Ga3Rh3WV2Ti3 (Imm2); LDA (remark: doubtful: it includes the strain energy of another functional's geometry); E_mix (ref. TiVRhGa and TiWRhGa, both F-43m): 9.939 meV/atom